Ba2 Ga5 In1 Sr3 in P-6m2 by DFT-r2SCAN → shear modulus 18.1 GPa, Young's modulus 46.0 GPa, Poisson ratio 0.27, density 5.14 g/cm³, hydrostatic bulk modulus 33.7 GPa, universal anisotropy index 0.04